## Hf2SnS4Te2 [P3m1], -2.4% biaxial strain in the (0001) plane
r2SCAN+D3(BJ) results
calculated band gap: 0.00 eV

## Au3AgBi2In2 [Cm, no. 8]
MS0 results
calculated band gap: 0.00 eV